formula, case, theory, remark, "activation enthalpy at 298 K (from separated reactants, singlet path) [kJ/mol]"
gas-phase protolysis MoO2(acac)2 + CH3OH → MoO2(CH3O)(acac) + Hacac, "Hacac: acetylacetone (enol), acac: acetylacetonate", r²SCAN-D4//ωB97X-D3(BJ), the same calculation in ωB97M-V missed its lab check on activation energies; the saddle lies below the separated products, -25.0
the gas-phase ligand exchange Si(OCH3)4 + GeH4 → SiH(OCH3)3 + GeH3OCH3, -, ωB97M-V//ωB97X-D3(BJ), not checked against measurements, 154.7